1. AlB$_{3}$N$_{4}$, nanosheet: rSCAN (remark: doubtful: it includes the strain energy of another functional's geometry) formation energy -1.02 eV per atom
2. Na$_{2}$ClBr (R$\bar{3}$m, No. 166), (11$\bar{2}$0) slab, 8.0 Å thick film: DFT-LDA mean distance to the nearest neighbour 2.693 Å, distance between the film's outermost nuclei 6.235 Å, shortest distance between two atoms 2.650 Å
3. silver subfluoride (Ag2F) (P-3m1): SCAN theoretical band gap 0.00 eV [experiment: band gap 0 eV (hexagonal, a metal, no gap)]
4. GaSc$_{3}$B$_{2}$N$_{6}$ (Cm, No. 8): DFT (PBE) mean electron effective mass 1.55 electron masses